First-principles data

We ran r2SCAN+rVV10 on triclinic LiAg2PdBr6 in P1 and found that its nearest neighbours (Li–Br) is 2.47 Å, its nearest neighbours (Pd–Br) is 2.48 Å and its nearest neighbours (Ag–Br) is 2.60 Å. When monoclinic BaCrF6 in C2/m is calculated with r2SCAN+U, the nearest neighbours (Cr–F) is 1.81 Å and the nearest neighbours (Ba–F) is 2.75 Å.